formula & space group & case & method & remark & isotropic ²⁷Al hyperfine coupling a [MHz] & axial ²⁷Al hyperfine coupling b (A∥ = a + 2b) [MHz] \\
\hline
wurtzite AlN & P6$_{3}$mc, no. 186 & (V$_{Al}$–S$_{N}$) defect complex, charge -1, spin 1/2, about C1 symmetry, nucleus: Al with 4 N at 1.87 to 1.89 Å, 1.87 Å from the atom with the most spin & PBEsol on HSE06 geometries & the isotropic part lacks core polarization & -23.8 & 0.95 \\
α-Al$_{2}$O$_{3}$ & - & Ta$_{i}$ center, charge 0, spin 1/2, about C1 symmetry, nucleus: Al with 6 O at 1.83 to 2.05 Å, 2.96 Å from the atom with the most spin & r2SCAN on HSE06 geometries & the isotropic part lacks core polarization & 19.8 & 0.54 \\